K2BiSbO4 [C2] by r²SCAN → directional harmonic mean hole mass ⟨1/mh*⟩⁻¹ 1.593 m₀
triclinic ordered Hf₀.₂₅Zr₀.₇₅O₂ [P1], +1.5% biaxial strain in (001), no Poisson relaxation by HSE06@PBE → calculated electronic band gap 5.77 eV